First-principles data

Calculations on the C vacancy next to the Si vacancy (VC–VSi) in 4H-silicon carbide (4H polytype, charge -1, spin 1/2, on the quasi-cubic site of C and the quasi-cubic site of Si, about Cs symmetry) with HSE06 yield a summed spin population Σρ(C) of 0.97 electrons and a summed spin population Σρ(Si) of 0.03 electrons.